Computed values

MgCr2C [P63/mmc] by GGA-PBEsol => atomic volume 12 A^3/atom
MoGa2B [P4/nmm] by r²SCAN => atomic volume 15 A^3/atom
Sr2LaSi [C2/c] by r²SCAN => atomic volume 40 A^3/atom
Lu2NiO5 [C2/m] by r2SCAN+U => atomic volume 12 A^3/atom